ZnAl2Se4 (I-4) was studied in PET-OMAD-S (machine-learned potential), where its shear modulus (Hill average) equals 26.74 GPa, its Young's modulus (Hill average) equals 65.97 GPa, its elastic constant C11 equals 61.15 GPa, its elastic constant C12 equals 27.71 GPa, its elastic constant C13 equals 31.50 GPa and its elastic constant C33 equals 69.01 GPa. Bi2NOSc4Zr2 (I4/mmm) was studied in PET-OMat-S (machine-learned potential), where its shear modulus (Hill average) equals 27.18 GPa, its Young's modulus (Hill average) equals 74.06 GPa, its elastic constant C11 equals 172.8 GPa, its elastic constant C12 equals 65.95 GPa, its elastic constant C13 equals 64.38 GPa and its elastic constant C33 equals 101.0 GPa. Within PET-OMat-S (machine-learned potential), MoPbSe4 (I41/a) is found to have an elastic constant C11 of 46.88 GPa, an elastic constant C12 of 30.22 GPa, an elastic constant C13 of 23.49 GPa, an elastic constant C33 of 24.14 GPa and an elastic constant C44 of 3.15 GPa. Nb2Ga (I4/mmm) was studied in PBEsol+SOC, where its density of states within about 0.2 eV of the Fermi level equals 0.978 states/eV per atom and its mean Fermi velocity equals 2.890 10⁵ m/s. Within HISS, Nb2PtTi (Ama2) is found to have a volume of 17 Å³/atom. Within HSEsol, AlGaHgSeTe3 (P1) is found to have a transverse speed of sound in a polycrystal of 1.808 km/s and an elastic Debye temperature of 192.7 K. As measured, CdSe (P63mc) has a band gap of 1.7 eV (300 K). Within CAM-B3LYP, cadmium selenide (I4/m) is found to have a calculated band gap of 4.0 eV. Hg2Mg2S5Zn (I-4m2) was studied in MACE-MPA-0 (machine-learned potential), where its volume equals 24 Å³/atom.